DFT results

Ga2Ti6BC (space group C2/m, #12)
functional: LDA
density of states N(E) averaged over approximately E_F ± 0.4 eV: 0.759 states/eV per atom

intermetallic Ca8Cd3Ag (space group P422, #89), in the unit cell of Ca8Zn3Ag
functional: PBEsol
density of states N(E) averaged over approximately E_F ± 0.4 eV: 0.854 states/eV per atom

ordered Ba0.75Sr0.25GaSi (space group P-6m2, #187)
functional: LDA
density of states N(E) averaged over approximately E_F ± 0.4 eV: 0.443 states/eV per atom

intermetallic NbNi2Al3 (space group P4/mmm, #123)
functional: HSE06
density of states N(E) averaged over approximately E_F ± 0.4 eV: 0.296 states/eV per atom

intermetallic ZrAgZn (space group P-6m2, #187)
functional: r2SCAN+SOC
density of states N(E) averaged over approximately E_F ± 0.4 eV: 0.523 states/eV per atom

B1-MoN (space group Fm-3m)
functional: PBEsol
density of states N(E) averaged over approximately E_F ± 0.4 eV: 0.793 states/eV per atom
highest Γ-point phonon frequency of the simulation cell: 404.7 cm⁻¹

hafnium tantalum vanadium carbide (Hf2Ta3VC4) (space group C2, #5)
functional: LDA
density of states N(E) averaged over approximately E_F ± 0.4 eV: 0.344 states/eV per atom

intermetallic Lu10CuAu (space group I4/mmm, #139), +2.4% strain applied along the [001] axis
functional: HSE06
density of states N(E) averaged over approximately E_F ± 0.4 eV: 0.981 states/eV per atom
total energy per atom referenced to zero strain: 2.935 meV per atom
uniaxial stress σ (positive in tension): 1.258 GPa